Calculated properties

* ZnTiAs2O6 in Cm: r2SCAN shifted to the HSE06 gap refractive index extrapolated to infinite wavelength 2.02, ion-clamped dielectric constant 4.06, n(589 nm) 2.07, long-wavelength birefringence 0.159, birefringence Δn at 589 nm 0.187, Abbe value 24